First-principles data

NaCl-type ThC
functional: r2SCAN meta-GGA
atomic volume: 19.3 Å3/atom